First-principles data

Task: estimate the hybrid DFT (HSE06) result for Re on Hf's site in monoclinic HfO2 (P21/c) (net spin 3 μB at charge 0 and 2 μB at charge -1) (remark: such barriers missed their lab check, and real ones can be far lower).
Answer: classical capture barrier from the configuration-coordinate curves (electron capture at charge 0) 0.02 eV and Marcus capture barrier (electron capture at charge 0) 0.02 eV